Simulation summary

Within r2SCAN+rVV10 on rescaled rev-vdW-DF2 geometries, Ir(111) with one Ir atom 4.4 Å below the surface replaced by Ge (remark: the same calculation in rev-vdW-DF2 missed its lab check on pure metals) is found to have a substitutional formation energy E_form (Ge supplied by solid germanium, Ir removed to solid iridium) of 0.53 eV.

The band of the twist of CH2 bonded to C and N (3 modes per cell) at the reacting site after the step Si-H* + Hf(NEtMe)4 → Si-Hf(NEtMe)3* + HNEtMe on H-saturated Si(100)-2×1 (two H per dimer, one on each Si) (supercell cross-section 1.2 nm²) was studied in r2SCAN+rVV10 (remark: not checked against measurements; this method's intensities are noisy on Si and Ge, and weak ones by twofold or more; the product may have lower forms), where its out-of-plane IR intensity per cell equals 2.2 km/mol.

The reaction TiCl3* → TiCl2* + Cl* (further dissociation; following TiCl4 → TiCl3* + Cl*; the grafted Ti is bonded to three Rh of the surface) on Rh(111) clean surface (periodic surface cell, 0.99 nm²) was studied in r2SCAN+rVV10 (remark: r2SCAN+rVV10's magnetism here may be an artefact), where its R(Ti-Cl) in the transition-state geometry, bond broken equals 2.74 Å and its lower-bound estimate of the transition structure's imaginary frequency equals 45 cm-1.

polar orthorhombic (Pca21) Hf0.5Zr0.5O2 with Sn on 12.5% of the cation sites (stress-free, one quasi-random Hf14Zr14Sn4O64 cell, uniform polarization reversal with oxygen crossing the cation planes, through Pbcm) was studied in DFT-PBEsol (remark: the same calculation in r2SCAN+rVV10 missed its lab check; real films switch at far lower fields), where its Ec (intrinsic, max. path slope, forward) equals 15.0 MV/cm and its homogeneous-switching coercive field from the path's steepest slope, backward equals 15.1 MV/cm.

Within RPBE//r2SCAN+rVV10, the reaction OH(surface) + 1/2 F2(g) → F(surface) + 1/2 O2(g) + 1/2 H2(g) on hydroxylated wz-ZnO(0001) with a bridging OH density of 5.6 nm⁻², after 5.5 nm⁻² of the OH were replaced by F (1.08 nm^2 surface supercell) (remark: not checked against measurements; the polar slab has an unscreened field) is found to have an integral reaction energy at this coverage, averaged from zero coverage of -0.76 eV.

A fluorine–vacancy defect pair (F_N–V_Ga) in wurtzite gallium(III) nitride (P6_3mc) (charge -1, atom: Ga with 3 N at 1.89 to 1.91 Å and 1 F at 2.06 Å, 2.1 Å from the defect) was studied in r2SCAN ΔSCF (remark: such values missed their lab check, which had only other elements), where its ΔBE(Ga 2p) vs. defect-free bulk equals 0.60 eV, its Ga 2p initial-state CLS vs. defect-free bulk equals 0.51 eV and its final-state contribution to the Ga 2p core-level shift relative to the perfect crystal equals 0.09 eV.

An ordered monolayer of the thiol C11H22S (R-SH → RS* + ½ H2, R = undec-10-enyl) on pristine Cu(111) was studied in rev-vdW-DF2 (remark: not checked against measurements; without the metal adatoms that real thiolates bind; a small difference, which magnifies errors), where its incremental reaction energy per added molecule (3.64 → 4.55 nm⁻², negative if exothermic) equals -1.8 eV and its incremental reaction energy per added molecule (4.55 → 5.21 nm⁻², negative if exothermic) equals -1.9 eV.

The removal of one surface atom as HfF4(g) on initially bare monoclinic HfO2(-111), after adsorbing 5.3 HF per nm² (1.31 nm² cell) was studied in rev-vdW-DF2//r2SCAN+rVV10 (remark: not checked against measurements; a rebuilt layer, which a real surface needn't reach; an upper bound), where its E_removal (easiest site found, any ligands from the surface) equals 6.29 eV.